DFT results

crystal; space group; system; functional; remark; electron work function [eV]; measured
TiGeSi(100) surface; Fdd2; t_film = 6.1 Å; r2SCAN meta-GGA; -; 4.08; -
NiSi (nickel monosilicide); Pmmn; (100) surface plane, t_film = 8.9 Å; DFT (PBEsol); -; 4.83; NiSi (Pnma): work function = 4.82 eV
Hf2CN(010) surface; C2/m; t_film = 6.5 Å; r2SCAN meta-GGA; -; 3.32; -
half-Heusler TaFeSb(110) surface; -; t_film = 6.3 Å; DFT (PBEsol); doubtful; 4.28; -
MoSi2-type Au2Al(001) surface; -; t_film = 8.7 Å; r2SCAN meta-GGA; -; 4.71; -
WC-type niobium(III) nitride(11-20) surface; -; t_film = 7.3 Å; DFT (PBEsol); -; 4.12; NbN (phase not stated): work function = 3.92 eV
YPtSb; F-43m; (110) surface, 11.5 Å film; r2SCAN meta-GGA; -; 3.61; -
TaNbN2(100) surface; Imm2; t_film = 7.3 Å; DFT (PBEsol); -; 4.30; -
Rh3Si2; P-3m1; (0001) surface, 10.1 Å film; revPBE; -; 4.24; -
TaNbAsP(100) surface; Imm2; t_film = 5.1 Å; r2SCAN meta-GGA; -; 4.71; -
CrPt3Se8; -; atomically thin sheet; DFT (PBE); not the ground state; 5.58; -
Cr (elemental chromium); Im-3m; (001) surface plane, t_film = 8.5 Å; rev-vdW-DF2; doubtful; 4.35; Cr (α, bcc, Im-3m): work function = 4.5 eV
Nb3S4(0001) surface; P63/m; t_film = 5.0 Å; r²SCAN+SOC; -; 4.29; -
Ag2GeO3; Pmmn; (100) surface, 4.6 Å film; DFT (PBEsol); -; 5.35; -
WCrGe2Si2; Amm2; (010) surface, 9.1 Å film; vdW-DF-C09; doubtful; 4.38; -
TiO (titanium(II) oxide); -; film, in (10-11) orientation,, ≈7 Å thick, O → Se substitution at the outermost O sites; r2SCAN meta-GGA; -; 4.46; -